Calculated properties

formula & symmetry & case & functional & remark & result & experimental value \\
\hline
ordered Cd$_{0.25}$Hg$_{0.75}$S$_{0.25}$Te$_{0.75}$ & Amm2 & - & MACE-MPA-0 (machine-learned potential) & without LO-TO splitting & maximum zone-center phonon frequency (no LO-TO splitting) 200 cm^-1 & - \\
cesium hexafluororhenate(IV) & P$\bar{3}$m1 & biaxial ε$_{∥}$ = +0.75%, (0001) plane & DFT-PBEsol & - & magnetic moment 0.33 Bohr magnetons per atom & - \\
VRh & Cmmm & biaxial ε$_{∥}$ = -3%, (001) plane & rSCAN & - & electronic density of states near the Fermi level (within about 0.2 eV) 0.585 states/eV per atom; average electron speed at the Fermi level 2.969 10⁵ m/s & - \\
NpCr$_{2}$Ge$_{2}$ & I4/mmm & - & DFT-PBEsol & - & unit-cell edge length a 3.886 angstrom; unit cell dimension c 10.92 angstrom; calculated density 9.797 g/cm3; avg. NN distance r$_{NN}$ 2.559 angstrom & a = 3.909 Å (ThCr2Si2 type) \\
SiTe & Cmc21 & started as P21 & RPA@r2SCAN & - & heat of formation -0.04 eV/atom & - \\
ordered Mg$_{0.5}$Cd$_{0.5}$S & P$\bar{4}$m2 & - & PBEsol+D3(BJ) & - & shear modulus (VRH average) 16.29 GPa; modulus of elasticity (Hill average) 44.96 GPa; second-order elastic constant C$_{11}$ 90.79 GPa; second-order elastic constant C$_{12}$ 42.64 GPa; second-order elastic constant C$_{13}$ 56.39 GPa & - \\
ordered TiS$_{0.8}$Se$_{1.2}$ & Cm & Cm-ordered, unlike-pair fraction 50% & rev-vdW-DF2 & - & electronic density of states near the Fermi level (within about 0.4 eV) 0.337 states/eV per atom; energy measured from that of the C2/m ordering with an unlike-pair fraction of 53% 0.787 meV atom⁻¹ & - \\
C$_{7}$H$_{7}$ClN$_{2}$O & P$\bar{1}$ & - & rVV10 & - & softest optical mode frequency at q = 0 (negative if unstable) 48.10 cm^-1 & - \\